Calculated properties

r²SCAN predicts that W<sub>3</sub>CAs (Cmcm, no. 63) has a DOS within ~0.2 eV of E<sub>F</sub> of 0.611 states/eV per atom.

PBEsol+D3(BJ) predicts that the mercury zinc antimonide Hg<sub>2</sub>ZnSb<sub>2</sub> (P3m1, no. 156) (biaxially strained by +1% in the (0001) plane) has a DOS within ~0.2 eV of E<sub>F</sub> of 0.425 states/eV per atom.

mBEEF predicts that intermetallic TiNiCo<sub>2</sub> (P4/mmm, no. 123) (lattice fixed to that of TiRhCo<sub>2</sub>) (remark: doubtful) has a DOS within ~0.2 eV of E<sub>F</sub> of 0.423 states/eV per atom, an avg. Fermi velocity v<sub>F</sub> of 3.689 10⁵ m/s, a spin polarization near the Fermi level of -84.15 % and a largest atomic spin magnetic moment of 1.386 μB.

WC predicts that anti-CdI2-type Ti2O (P-3m1) has a DOS within ~0.2 eV of E<sub>F</sub> of 0.354 states/eV per atom and an avg. Fermi velocity v<sub>F</sub> of 3.851 10⁵ m/s.

SG4 predicts that the iron boride FeB<sub>2</sub> (Pmmn, no. 59) (lattice fixed to that of RuB<sub>2</sub>) has a DOS within ~0.2 eV of E<sub>F</sub> of 0.353 states/eV per atom.

r²SCAN predicts that intermetallic CoPd<sub>3</sub> (P4/nmm, no. 129) has a DOS within ~0.2 eV of E<sub>F</sub> of 1.124 states/eV per atom, a spin polarization near the Fermi level of -61.58 %, a shear modulus (VRH average) of 56.84 GPa, a Hill-averaged Young's modulus of 154.7 GPa, an elastic tensor component C<sub>11</sub> of 269.8 GPa and an elastic tensor component C<sub>12</sub> of 99.23 GPa.

GGA-PBEsol gives Sb<sub>4</sub>AlP<sub>5</sub> (I-4m2, no. 119) a DOS within ~0.2 eV of E<sub>F</sub> of 0.352 states/eV per atom.

OFR2 predicts that HfCuSn (P63/mmc) (remark: doubtful: the k-mesh, or the interpolation on it, may be too coarse) has a DOS within ~0.2 eV of E<sub>F</sub> of 0.347 states/eV per atom.